Formula  Symmetry  Case  Theory  Remark  Result
calcium manganese rhodium phosphide (CaMnRhP2)  I-4m2, no. 119  +1% uniaxial deformation along [100], cell otherwise fixed  HSE06 hybrid DFT  -  minimum optical phonon frequency ω_min at the Γ point (imaginary modes negative) 176.3 cm⁻¹
MgGa2GeN4  I-42m  -1% uniaxial strain along [001]  BEEF-vdW  without LO-TO splitting  maximum zone-center phonon frequency (no LO-TO splitting) 679 cm⁻¹
yttrium tungsten oxide (Y6WO12)  R-3, no. 148  +2.4% uniaxial deformation along [0001], cell otherwise fixed  HSE06 hybrid DFT  -  average nearest-neighbor distance ⟨d_NN⟩ 2.095 Å; shortest center-to-vertex distance in the W coordination polyhedron 1.934 Å; maximum first-shell W–neighbour separation r_max 1.934 Å
calcium platinum boride (CaPt3B)  P4mm, no. 99  -  optPBE-vdW  -  mean atomic volume 16.2 Å^3/atom